cubic Ru₂NiAl [Fm-3m], under 2 GPa pressure
functional: GGA-PBEsol
density of states within about 0.2 eV of the Fermi level: 1.117 states/eV per atom
mean Fermi velocity: 2.792 10⁵ m/s